{"formula": "Ga₃AlO₆", "sg": "P1̄", "case": "N substituting for O (NO), lattice site 2i, frac. coords [0.45, 0.35, 0.94]", "xc": "hybrid DFT (HSE06)", "remark": "further charges may be stable", "trap level Et − Ev (0/-1) [eV]": 1.77, "trap depth Ec − Et (0/-1) [eV]": 2.86}
{"formula": "ScGa₃N₄", "sg": "Cm", "case": "antisite Ga on the N sublattice (GaN), site 2a: 0.31 0 0.3", "xc": "hybrid DFT (HSE06)", "remark": "further charges may be stable", "trap level Et − Ev (+4/+3) [eV]": 1.47, "trap depth Ec − Et (+4/+3) [eV]": 1.92, "trap level Et − Ev (+3/+2) [eV]": 1.50, "trap depth Ec − Et (+3/+2) [eV]": 1.89, "trap level Et − Ev (+2/+1) [eV]": 1.80, "trap depth Ec − Et (+2/+1) [eV]": 1.59}
{"formula": "pentacene", "sg": "P2₁", "case": "Si substituting for C (SiC), site 2a: 0.45 0.62 0.85", "xc": "DD-RSH-CAM", "trap level Et − Ev (0/-1) [eV]": 3.61, "trap depth Ec − Et (0/-1) [eV]": 0.36}
{"formula": "bixbyite In2O3", "sg": "Ia-3", "case": "C on O's site next to interstitial H", "xc": "PBE0", "remark": "the host may rearrange around C_O–H_i(+3)", "trap level Et − Ev (+3/+1) [eV]": 2.63}
{"formula": "Mg₄TiN₄", "sg": "P1̄", "case": "N self-interstitial (Nᵢ)", "xc": "r2SCAN with HSE06 band edges", "remark": "further charges may be stable", "trap level Et − Ev (+3/+2) [eV]": 0.28, "trap depth Ec − Et (+3/+2) [eV]": 2.50, "trap level Et − Ev (+2/+1) [eV]": 0.91, "trap depth Ec − Et (+2/+1) [eV]": 1.88, "trap level Et − Ev (+1/0) [eV]": 1.12, "trap depth Ec − Et (+1/0) [eV]": 1.67}
{"formula": "PbZrO3", "sg": "Pbam", "case": "F on O's site, site 4g at 0.2 0.9 0", "xc": "hybrid DFT (HSE06)", "remark": "further charges may be stable", "trap level Et − Ev (+1/-1) [eV]": 3.63, "trap depth Ec − Et (+1/-1) [eV]": 0.26}
{"formula": "BaYAgSe3", "sg": "Cmcm", "case": "Sr on Ag's site", "xc": "hybrid DFT (HSE06)", "trap level Et − Ev (+1/0) [eV]": 2.03, "trap depth Ec − Et (+1/0) [eV]": 0.04}
{"formula": "beta-Ga2O3", "sg": "C2/m", "case": "Zn on Ga's site next to interstitial Ga", "xc": "hybrid DFT (HSE06)", "remark": "at or just beyond a band edge in HSE06", "trap level Et − Ev (+2/0) [eV]": 4.30, "trap depth Ec − Et (+2/0) [eV]": -0.12}